Calculated properties

Crystal & Functional & d(Ni_ads–Al_surf), shortest [Å] & Nearest-neighbour distance from adsorbate Ni to surface Ni [Å] & d(C_ads–Al_surf), shortest [Å] & d(N_ads–Al_surf), shortest [Å] & d(Cl_ads–Al_surf), shortest [Å] & Longest C-N bond length in the adsorbate [Å] \\
\hline
Ni(CH$_{3}$N(CH$_{2}$)CH$_{2}$CH$_{2}$N(CH$_{3}$)CH$_{3}$)Cl$_{2}$ adsorbed on NiAl(100) terminated by a layer of Al atoms & rev-vdW-DF2 & 2.37 & 2.77 & 2.04 & 2.14 & 2.25 & 1.53 \\